formula; symmetry; functional; remark; bulk modulus [GPa]
Mn₃Co₅Ni₂; P4mm, tetragonal; DFT-PBEsol; not the ground state; 238
PbCd₃SeS₃; Cm, monoclinic; DFT-PBEsol; -; 39
Hg8S6TeSe; Cm; PET-MAD-S 1.6 (machine-learned potential); -; 50
Cd8Te3Se4S; P3m1; PET-OMAD-S+D3(BJ) (machine-learned potential); -; 52
RuIrO₄; I4₁md, tetragonal; DFT (LDA); -; 322
Sn2TiPtS4Te4; Cm; PET-MAD-S 1.6 (machine-learned potential); -; 35
VPt₅Ni₆; Immm, orthorhombic; DFT (r2SCAN); -; 249
lanthanum cobalt manganite (La₂CoMnO₆); R3̄, rhombohedral; SevenNet-0 (machine-learned potential); -; 124
CaCuBi; P-62m; DFT-PBEsol; -; 57
Ta₃VW₄; P4/mmm, tetragonal; PET-OMAD-S (machine-learned potential); -; 235
Na₂ThP₂; P3̄m1, trigonal; SevenNet-0 (machine-learned potential); -; 45
Pb6S2Se3Te; C2/m; PET-MAD-S 1.6 (machine-learned potential); -; 34
YAgSSe; R-3m; DFT-PBEsol; -; 71
MoSeTe; Pnnm; rVV10; -; 44
ordered Sn₀.₅Si₀.₂₅Ge₀.₂₅O₂; C2, monoclinic; MACE-MPA-0 (machine-learned potential); -; 17
LuCuCoAsP; C222₁, orthorhombic; SevenNet-l3i5 (machine-learned potential); doubtful: it relaxed to a cell whose proportions differ from the given one's by over 8%; 102
SrPd₂InSi; P4/nmm, tetragonal; PET-OMat-S (machine-learned potential); -; 80
Ga2SiSe; I-42d; PET-OMat-S (machine-learned potential); -; 55
LaRhGe; P63/mmc; MACE-MPA-0 (machine-learned potential); -; 77
K₂SrZn₂Se₃S; Cm, monoclinic; SevenNet-0+D3(BJ) (machine-learned potential); -; 25
LuSc₃In₂F₁₄; Imm2, orthorhombic; SevenNet-0 (machine-learned potential); -; 71
IrSF; P3m1, trigonal; rVV10; -; 62
W4Se5Te3; Cm; MACE-MPA-0+D3(BJ) (machine-learned potential); -; 65
strontium zinc oxide (SrZnO₂); P3₁21, trigonal; rigid-ion Morse (force field); -; 87
Mo₄WAl; C2/m, monoclinic; SevenNet-0 (machine-learned potential); -; 220
Mo₂WPt₆Cu₃; Cmmm, orthorhombic; DFT-PBEsol; -; 255
TaMoSiC₃; Cm, monoclinic; DFT-PBEsol; -; 223
Nb2Si3C5; P3m1; PET-OMAD-S (machine-learned potential); -; 198
Cu₆InO₈; Fm3̄m, cubic; HSE12; -; 152
VRuTe₃; R3̄, rhombohedral; PET-OMat-S (machine-learned potential); -; 62
Mn3Fe3Co2Ni4; P4mm; DFT-PBEsol; -; 230
Hf₄Ir₄Co₄ZnIn₃; P4̄3m, cubic; PET-OMat-S (machine-learned potential); -; 171